First-principles data

- a-In-Zn-O (cation ratio In:Zn = 1:5), Zn atom (bonded to 4 O; 3.83 Å from the defect) at interstitial H (charge -1; as H on metal; nearest metals Zn at 1.6 Å, Zn at 1.7 Å, Zn at 2.7 Å, Zn at 2.7 Å and Zn at 2.8 Å): r2SCAN (remark: not checked against measurements; a learned potential made the glass; usually not the lowest form at this charge; without the cell's charged background, about 0.2 eV higher per unit of positive charge; with the core hole its sign may differ) initial-state ΔBE(Zn 1s) vs. the Zn mean in the defect-free film -0.17 eV, defect-induced initial-state shift in the Zn 1s binding energy of the same atom 0.10 eV
- a-In-Zn-O (cation ratio In:Zn = 2:1), Zn atom (bonded to 4 O; to 5 O without the defect; 3.32 Å from the defect) at an O vacancy holding one H (charge +1; as H on metal; the missing O was bonded to 3 In and 1 Zn; nearest metals Zn at 2.2 Å, In at 2.2 Å, In at 2.3 Å, In at 2.3 Å and Zn at 3.4 Å): r2SCAN (remark: not checked against measurements; a learned potential made the glass; without the cell's charged background, about 0.2 eV higher per unit of positive charge; with the core hole its sign may differ) initial-state ΔBE(Zn 1s) vs. the Zn mean in the defect-free film 0.03 eV, defect-induced initial-state shift in the Zn 1s binding energy of the same atom 0.24 eV
- a-Ga-Zn-O (cation ratio Ga:Zn = 1:2), Zn atom (bonded to 4 O; 3.72 Å from the defect) at an O vacancy (charge 0; the missing O was bonded to 2 Ga and 1 Zn; nearest metals Ga at 1.6 Å, Ga at 1.6 Å, Zn at 2.9 Å, Zn at 3.4 Å and Zn at 3.4 Å): r2SCAN (remark: not checked against measurements; a learned potential made the glass; includes a lasting rearrangement of the glass; with the core hole its sign may differ) initial-state ΔBE(Zn 1s) vs. the Zn mean in the defect-free film 0.27 eV, defect-induced initial-state shift in the Zn 1s binding energy of the same atom -0.10 eV
- In-Ga-Zn oxide (amorphous, 3:1:1 metal atomic ratio), Zn atom (bonded to 5 O; 3.16 Å from the defect) at interstitial H (charge +1; as a hydroxyl; nearest metals Ga at 2.6 Å, In at 2.6 Å, In at 2.6 Å, In at 3.0 Å and Zn at 3.2 Å): r2SCAN (remark: not checked against measurements; a learned potential made the glass; without the cell's charged background, about 0.2 eV higher per unit of positive charge; with the core hole its sign may differ) initial-state ΔBE(Zn 1s) vs. the Zn mean in the defect-free film 0.27 eV, defect-induced initial-state shift in the Zn 1s binding energy of the same atom 0.06 eV
- amorphous In-Ga-Zn oxide (In:Ga:Zn = 3:1:2), Zn atom (bonded to 4 O; 1.97 Å from the defect) at an O vacancy (charge +2; the missing O was bonded to 1 In, 1 Ga and 2 Zn; nearest metals Zn at 2.0 Å, Zn at 2.3 Å, In at 2.6 Å, Ga at 2.6 Å and In at 3.3 Å): r2SCAN (remark: not checked against measurements; a learned potential made the glass; without the cell's charged background, about 0.2 eV higher per unit of positive charge; with the core hole its sign may differ) initial-state ΔBE(Zn 1s) vs. the Zn mean in the defect-free film 0.25 eV, defect-induced initial-state shift in the Zn 1s binding energy of the same atom -0.11 eV
- In-Ga-Zn oxide (amorphous, 5:1:3 metal atomic ratio), Zn atom (neighbours O at 1.94, 1.94, 1.96 and 2.04 Å; nearest metal Zn at 2.97 Å), defect-free, quenched sample 2: r2SCAN (remark: not checked against measurements; a learned potential made the glass) initial-state ΔBE(Zn 1s) vs. the Zn mean in the defect-free film -0.13 eV
- InGaZnO4 in a low-density amorphous state at 5.24 g/cm³, Zn atom (bonded to 4 O; 3.31 Å from the defect) at interstitial H (charge -1; as a hydroxyl; nearest metals Zn at 2.3 Å, Zn at 2.6 Å, In at 2.9 Å, In at 3.0 Å and In at 3.3 Å): r2SCAN (remark: not checked against measurements; a learned potential made the glass; metals trap two of the electrons, and in HSE06 such forms are almost never as stable as charge +1; without the cell's charged background, about 0.2 eV higher per unit of positive charge; with the core hole its sign may differ) initial-state ΔBE(Zn 1s) vs. the Zn mean in the defect-free film 0.02 eV, defect-induced initial-state shift in the Zn 1s binding energy of the same atom 0.06 eV
- a-In-Zn-O (cation ratio In:Zn = 1:3), Zn atom (bonded to 4 O; 2.58 Å from the defect) at interstitial H (charge -1; as H on metal; nearest metals Zn at 1.6 Å, Zn at 1.7 Å, Zn at 2.6 Å, Zn at 2.6 Å and Zn at 2.8 Å): r2SCAN (remark: not checked against measurements; a learned potential made the glass; usually not the lowest form at this charge; includes a lasting rearrangement of the glass; without the cell's charged background, about 0.2 eV higher per unit of positive charge; with the core hole its sign may differ) initial-state ΔBE(Zn 1s) vs. the Zn mean in the defect-free film -0.09 eV, defect-induced initial-state shift in the Zn 1s binding energy of the same atom 0.03 eV
- In-Ga-Zn oxide (amorphous, 1:1:4 metal atomic ratio), Zn atom (bonded to 4 O; 3.90 Å from the defect) at an O vacancy holding two H (charge 0; as two H on metals; the missing O was bonded to 2 Ga and 1 Zn; nearest metals Zn at 1.9 Å, Ga at 1.9 Å, Ga at 2.1 Å, Ga at 3.0 Å and Ga at 3.1 Å): r2SCAN (remark: not checked against measurements; a learned potential made the glass; includes a lasting rearrangement of the glass; with the core hole its sign may differ) initial-state ΔBE(Zn 1s) vs. the Zn mean in the defect-free film 0.17 eV, defect-induced initial-state shift in the Zn 1s binding energy of the same atom 0.13 eV
- In-Ga-Zn oxide (amorphous, 2:1:1 metal atomic ratio), Zn atom (bonded to 4 O; 3.53 Å from the defect) at interstitial H (charge +1; as a hydroxyl; nearest metals Ga at 2.5 Å, In at 2.7 Å, In at 3.0 Å, In at 3.3 Å and Zn at 3.5 Å): r2SCAN (remark: not checked against measurements; a learned potential made the glass; without the cell's charged background, about 0.2 eV higher per unit of positive charge; with the core hole its sign may differ) initial-state ΔBE(Zn 1s) vs. the Zn mean in the defect-free film -0.01 eV, defect-induced initial-state shift in the Zn 1s binding energy of the same atom 0.05 eV
- a-In-Zn-O (cation ratio In:Zn = 1:1), Zn atom (with a share of the trapped electrons; neighbours O at 2.02, 2.02 and 2.05 Å; nearest metal In at 2.71 Å; 1.7 Å from the defect) at an O vacancy (charge 0; the missing O was bonded to 2 In and 3 Zn; nearest metals Zn at 1.7 Å, In at 2.0 Å, Zn at 2.2 Å, Zn at 2.6 Å and In at 2.6 Å): r2SCAN (remark: not checked against measurements; a learned potential made the glass; with the core hole its sign may differ) initial-state ΔBE(Zn 1s) vs. the Zn mean in the defect-free film 0.96 eV, defect-induced initial-state shift in the Zn 1s binding energy of the same atom 0.70 eV
- In-Ga-Zn oxide (amorphous, 5:1:6 metal atomic ratio), Zn atom (with a share of the trapped electrons; neighbours O at 1.93, 2.08 and 2.13 Å; nearest metal Zn at 2.46 Å; 1.64 Å from the defect) at an O vacancy holding one H (charge -1; as H on metal; the missing O was bonded to 1 In and 3 Zn; nearest metals Zn at 1.6 Å, Zn at 1.8 Å, In at 2.0 Å, Zn at 2.2 Å and Zn at 3.1 Å): r2SCAN (remark: not checked against measurements; a learned potential made the glass; it may ionize in a larger cell; metals trap two of the electrons, and in HSE06 such forms are almost never as stable as charge +1; without the cell's charged background, about 0.2 eV higher per unit of positive charge; with the core hole its sign may differ) initial-state ΔBE(Zn 1s) vs. the Zn mean in the defect-free film 0.67 eV, defect-induced initial-state shift in the Zn 1s binding energy of the same atom 0.54 eV
- In-Ga-Zn oxide (amorphous, 2:1:2 metal atomic ratio), Zn atom (bonded to 5 O; 2.58 Å from the defect) at interstitial H (charge +1; as a hydroxyl; nearest metals Zn at 2.5 Å, Zn at 2.6 Å, In at 2.8 Å, Zn at 2.9 Å and Zn at 3.0 Å): r2SCAN (remark: not checked against measurements; a learned potential made the glass; without the cell's charged background, about 0.2 eV higher per unit of positive charge; with the core hole its sign may differ) initial-state ΔBE(Zn 1s) vs. the Zn mean in the defect-free film 0.35 eV, defect-induced initial-state shift in the Zn 1s binding energy of the same atom 0.38 eV
- amorphous In-Ga-Zn oxide (In:Ga:Zn = 1:3:6), Zn atom (bonded to 4 O; 3.88 Å from the defect) at an O vacancy (charge 0; the missing O was bonded to 1 In, 2 Ga and 1 Zn; nearest metals Ga at 1.6 Å, Ga at 1.7 Å, Zn at 1.8 Å, In at 2.8 Å and Ga at 3.2 Å): r2SCAN (remark: not checked against measurements; a learned potential made the glass; with the core hole its sign may differ) initial-state ΔBE(Zn 1s) vs. the Zn mean in the defect-free film 0.32 eV, defect-induced initial-state shift in the Zn 1s binding energy of the same atom -0.14 eV
- a-Ga-Zn-O (cation ratio Ga:Zn = 1:5), Zn atom (bonded to 4 O and 1 H; to 4 O without the defect; 2.16 Å from the defect) at interstitial H (charge -1; as H on metal; nearest metals Zn at 1.7 Å, Zn at 2.0 Å, Zn at 2.2 Å, Zn at 3.0 Å and Ga at 3.2 Å): r2SCAN (remark: not checked against measurements; a learned potential made the glass; usually not the lowest form at this charge; without the cell's charged background, about 0.2 eV higher per unit of positive charge; with the core hole its sign may differ) initial-state ΔBE(Zn 1s) vs. the Zn mean in the defect-free film -0.23 eV, defect-induced initial-state shift in the Zn 1s binding energy of the same atom -0.23 eV
- a-In-Zn-O (cation ratio In:Zn = 1:2), Zn atom (bonded to 5 O; 3.29 Å from the defect) at interstitial H (charge +1; as a hydroxyl; nearest metals Zn at 2.5 Å, Zn at 2.6 Å, In at 2.6 Å, In at 2.6 Å and Zn at 2.8 Å): r2SCAN (remark: not checked against measurements; a learned potential made the glass; without the cell's charged background, about 0.2 eV higher per unit of positive charge; with the core hole its sign may differ) initial-state ΔBE(Zn 1s) vs. the Zn mean in the defect-free film 0.11 eV, defect-induced initial-state shift in the Zn 1s binding energy of the same atom 0.11 eV